First-principles data

Formula; System; Theory; Remark; Adsorption energy of the intact molecule, negative when bound [eV]
hydroxylated m-ZrO2(-111) with 4.5 bridging OH/nm²; "H2O adsorbed on a full inhibitor layer of bis(dimethylamino)dimethylsilane (bound by SiMe2(NMe2)2 + H* → SiC4H12N* + C2H7N; 2.3 per nm²), 1.33 nm² cell"; optB88-vdW//r2SCAN+rVV10; r2SCAN+rVV10 missed its lab check on layers' densities and losses; -0.96
methyl-terminated amorphous SiO2 with residual OH (2.8 Si-CH3 and 1.4 OH per nm²), a model of SiOCH; FC6H4NH2 adsorbed, 1.45 nm² cell; r2SCAN+rVV10; "not checked against measurements; one patch of a glass that a learned potential made; the slab may have a lower form"; -0.94
AlN(0001) fully covered by NH2 and NH3 in a 3:1 ratio, one per top Al site; bis(dimethylamino)dimethylsilane adsorbed, 1.00 nm² cell; rev-vdW-DF2//r2SCAN+rVV10; "not checked against measurements; the polar slab has an unscreened field"; -0.52
clean Cu(111); "tricarbonyl(2,3-dimethylbutadiene)ruthenium adsorbed on a full inhibitor layer of ethanol (bound by EtOH → C2H5O* + ½ H2; 4.7 per nm²), less one molecule per cell,, 1.48 nm² cell"; optB88-vdW//r2SCAN+rVV10; not checked against measurements; -0.83
non-crystalline Ta2O5 with 4.7 surface OH groups per square nanometer; Mo(C6H6)2 adsorbed, 1.27 nm² cell; r2SCAN+rVV10; "not checked against measurements; a structure isn't fully relaxed; one patch of a glass that a learned potential made; the slab has a lower form"; -1.20
non-crystalline HfO2 with 6.7 surface OH groups per square nanometer; "H2O adsorbed on a full inhibitor layer of butylamine (bound by BuNH2 + OH* → C4H10N* + H2O; 4.2 per nm²), 1.19 nm² cell"; r2SCAN+rVV10; "this method missed its lab check on layers' densities and losses; one patch of a glass that a learned potential made"; -0.87
non-crystalline TiO2 with 4.1 surface OH groups per square nanometer; bis(cyclopentadienyl)dihydridomolybdenum adsorbed, 1.46 nm² cell; r2SCAN+rVV10; "not checked against measurements; one patch of a glass that a learned potential made"; -1.33
clean (100) surface of TiN; "bis(ethylcyclopentadienyl)ruthenium adsorbed on a full inhibitor layer of 1-hexyne (bound by BuCCH → C6H9* + ½ H2; 5.6 per nm²), less one molecule per cell,, 1.78 nm² cell"; optB88-vdW//r2SCAN+rVV10; "not checked against measurements; its electronic state is in doubt"; -0.89
clean Ru(0001); "HfI4 adsorbed on a full inhibitor layer of butanal (bound by butanal → C4H7O* + ½ H2; 3.8 per nm²), 1.57 nm² cell"; r2SCAN+rVV10; "not checked against measurements; it binds more strongly between the inhibitors"; -0.63
clean Mo(110); (dimethylamino)trimethylsilane adsorbed, 1.12 nm² cell; RPBE//r2SCAN+rVV10; not checked against measurements; 0.55
amorphous Al2O3 with 7.2 OH per nm²; MoOCl4 adsorbed, 1.11 nm² cell; HSE06-D3(BJ)//r2SCAN+rVV10; "not checked against measurements; includes a surface proton's move; one patch of a glass that a learned potential made; the slab has a lower form"; -1.74
silicon (100) surface, 2×1 dimer reconstruction, with one hydrogen atom on each dimer atom; dicarbonyl(methylcyclopentadienyl)(nitrosyl)molybdenum adsorbed, 1.18 nm² cell; rev-vdW-DF2//r2SCAN+rVV10; not checked against measurements; -0.53
amorphous Si3N4 film surface with NH2 and NH site densities of 4.3 and 4.3 nm⁻², respectively; "(cyclopentadienyl)tris(dimethylamido)hafnium adsorbed on a full inhibitor layer of hexafluoroacetylacetone (enol) (bound by Hhfac + NH2* → C5HO2F6* + NH3; 1.7 per nm²), less one molecule per cell,, 1.16 nm² cell"; optB88-vdW//r2SCAN+rVV10; "not checked against measurements; one patch of a glass that a learned potential made; the slab has a lower form"; -1.40
Cu2O(100) slab with 5.6 bridge-bonded OH per nm² (native Cu oxide model); bis(cyclopentadienyl)cobalt adsorbed, 1.43 nm² cell; r2SCAN+rVV10; not checked against measurements; -0.79
amorphous WO3 with 4.1 OH per nm² (a model of tungsten's native oxide); pyridine adsorbed, 1.46 nm² cell; HSE06-D3(BJ)//r2SCAN+rVV10; "not checked against measurements; one patch of a glass that a learned potential made"; -1.22
clean W(110); "Mo(CO)6 adsorbed on a full inhibitor layer of aniline (bound by aniline → C6H6N* + ½ H2; 2.0 per nm²), less one molecule per cell,, 1.48 nm² cell"; optB88-vdW//r2SCAN+rVV10; "not checked against measurements; the adsorbed molecule has taken so much charge that it has all but reacted"; -4.59